Formula  Symmetry  Case  Functional  Remark  Result  lab value
CsB2TaO6  Pmn2_1  S_O (site 1 of 4), 1-in-24 replacement  optB88-vdW  doubtful: it includes the strain energy of another functional's geometry  substitution energy 3.7 eV  -
Pd3Zn2O8  C2/m  -  MACE-MPA-0 (machine-learned potential)  -  K0 122 GPa  -
calcium fluoride (CaF2)  P-62m  neutral H_i, calculated in a cell of 27 atoms  N12-SX  doubtful  calculated largest energy gap near the Fermi level 3.503 eV  undoped CaF2 (Fm-3m): band gap 12.5 eV
X1-lanthanum oxyorthosilicate  -  Br_O (site 4 of 5), 1-in-40 replacement  r²SCAN+D4  -  total spin magnetic moment of the cell 1 Bohr magnetons; maximum atom-resolved spin moment 0.170 Bohr magnetons  -
Ta2Ru  Fmmm  -  MACE-MPA-0 (machine-learned potential)  -  V/N 17 Å³/atom  -
Ru2PtAl3 (010)  Cmmm  12.6 Å thick  r²SCAN  -  work function 4.8 eV  -
ordered Si0.5Ge0.25Sn0.25  R3m  Bi_Sn (site 1 of 2), 1-in-8 replacement  vdW-DF2  doubtful: it includes the strain energy of another functional's geometry  substitution energy 1.2 eV  -
Ca8Y (001)  I4/mmm  5.4 Å thick  SevenNet-0 (machine-learned potential)  -  γ_surf 0.3 J m-2  -
La9In3C2  P-3m1  neutral v_C, 28-atom cell, μi = μi(pure element)  HSE06  doubtful: it includes the strain energy of another functional's geometry  ΔEf 1.1 eV  -
YScRhPt (110)  P4mm  7.0 Å thick  r²SCAN+SOC  -  work function 3.7 eV  -
BaMg5Pt2 (010)  Immm  12.2 Å thick  r²SCAN+SOC  -  mean density of states in a window of roughly ±0.2 eV centred on EF 0.524 states/eV per atom  -
rocksalt tin monotelluride  Fm-3m  -  r²SCAN  -  lattice parameter along the a axis 6.372 Å  a = 6.303 Å (rock salt, 300 K)
Zr3PtN  Cmcm  neutral v_Zr (15-fold site), calculated in a cell of 30 atoms  PBEsol  -  mean density of states in a window of roughly ±0.4 eV centred on EF 0.661 states/eV per atom  -
germanium phosphide (GeP)  -  freestanding sheet  r²SCAN  -  lattice parameter along the a axis 3.631 Å; thickness between the outermost atoms 4.535 Å  -
Cu3Sn (11-20)  P6_3/mmc  8.2 Å thick  PBEsol  -  work function 4.5 eV  -
akimotoite (magnesium metasilicate)  R-3  As_Si, 1-in-8 replacement  r²SCAN  -  total spin magnetic moment of the cell 1 Bohr magnetons; maximum atom-resolved spin moment 0.244 Bohr magnetons  -
MnRuCoGa (110)  F-43m  8.2 Å thick  PBEsol  -  γ_surf 2.4 J m-2  -
HfAuAg  P4/nmm  Ga_Au, 1-in-8 replacement  HSE06  -  mean density of states in a window of roughly ±0.4 eV centred on EF 0.343 states/eV per atom  -
ZrTi3O8  P-4m2  neutral Ti vacancy (site 2 of 2), 48-atom cell, from the pure elements  SevenNet-l3i5 (machine-learned potential)  -  ΔEf 14.2 eV  -
HfTiTa2Ge2  I4mm  -  r²SCAN  -  C33 326.1 GPa; C44 71.17 GPa; VRH Poisson's ratio 0.322  -
HfTi2C (100)  Cmmm  4.6 Å thick  HSE06  -  mean density of states in a window of roughly ±0.2 eV centred on EF 0.782 states/eV per atom  -
TiAgIn (001)  C2/m  9.6 Å thick  HSE06  doubtful: a label or description may not fit the structure that was computed  magnetic moment 0.6 Bohr magnetons per atom  -
ScZrP2  P4/mmm  -  r²SCAN  -  lattice parameter along the a axis 3.751 Å; lattice constant c 5.283 Å; density ρ 4.427 g/cc; ⟨dNN⟩ 2.641 Å; minimum interatomic distance 2.641 Å  -
RhNbO4 (110)  I4_1md  11.9 Å thick  PBEsol  -  electron affinity χ 6.0 eV  -
Ta5Rh  P4/mmm  -  PET-OMAD-S (machine-learned potential)  -  lowest zone-center optical phonon frequency (negative if imaginary) 65.67 cm-1  -
BeZnS2  Pmn21  (010) surface, 21.7 Å film  HSE06  -  electron affinity χ 2.7 eV  -
TaSn  P213  (001) surface, 8.1 Å film  HSE06  -  mean density of states in a window of roughly ±0.2 eV centred on EF 0.380 states/eV per atom  -
Cu2CoSiO5  C2/m  In_Co, 1-in-4 replacement  r²SCAN+rVV10  -  total spin magnetic moment of the cell 16 Bohr magnetons; maximum atom-resolved spin moment 2.651 Bohr magnetons  -
ordered W0.5Mo0.5S1.5Te0.5  Cm  freestanding sheet, 1-layer  r²SCAN  doubtful  electron affinity χ 4.6 eV  -
Y2Ru3PtSi4  P-4m2  neutral v_Ru (site 1 of 3), 30-atom cell, μi = μi(pure element)  PET-MAD-S 1.6 (machine-learned potential)  -  ΔEf 2.5 eV  -
Cs2K2ZnSb2  R-3m  -  HSE06  -  me* 0.25 m₀  -
ReGaSi (110)  P4/nmm  11.2 Å thick  r²SCAN+rVV10  -  calculated bandgap 0.0 eV  -